Calculated properties

Si5CGe4 [R3m], -3% uniaxial strain along [0001] / SevenNet-l3i5 (machine-learned potential) / wavenumber of the lowest-lying optical phonon at the Brillouin zone centre (negative if imaginary) 55.98 cm⁻¹
diamond (C), -1.2% [111] uniaxial strain / TPSS / calculated band gap E_g 4.3 eV; vs experiment: unstrained C (diamond, Fd-3m): band gap = 5.47 eV (300 K)
CoMg₄ [I4/m, no. 87] / WC / DOS within ~0.2 eV of E_F 0.417 states/eV per atom
TiTa2W3 [Cmm2] / HSE06 hybrid DFT / formation energy from the elements 0.0 eV/atom
Co₄Fe [I4/m, no. 87] / MEAM (force field) (remark: without LO-TO splitting) / highest Γ-point phonon frequency 284 cm⁻¹
Hg2Mg2S3Se [Pmm2] / PET-MAD-S 1.6 (machine-learned potential) / incompressibility 54 GPa
Mn3Fe2 [P4/mmm] / DFT (PBEsol) / DOS within ~0.2 eV of E_F 1.210 states/eV per atom / DOS spin polarization near E_F 57.80 % / modulus of rigidity (Hill average) 99.44 GPa / Young's modulus E in the Hill approximation 262.2 GPa / c11 304.2 GPa / c12 200.0 GPa
Ga4TeS3Se2 [Cm] / WC / formation energy from the elements -0.6 eV/atom
ZnMgS₂ [I4̄2d, no. 122], +3% [110] uniaxial strain / r2SCAN meta-GGA / strain-induced change in total energy 3.993 meV atom⁻¹ / uniaxial normal stress (compression negative) 2.006 GPa
TaSi₃C₄ [R3m, no. 160] / GFN1-xTB (tight binding) / average volume per atom 12 Å^3/atom
Bi₂Au₃Rb₂Cs [R3̄m, no. 166] / HSE06 hybrid DFT / calculated minimum direct band gap 1.571 eV / harmonic average of the effective mass of holes over crystal directions 0.389 m₀
Co₂LaB₂ [Fddd, no. 70] / r2SCAN meta-GGA (remark: doubtful: the average over energy may be far from the value at the Fermi level itself, and can even change the other way) / DOS within ~0.2 eV of E_F 0.433 states/eV per atom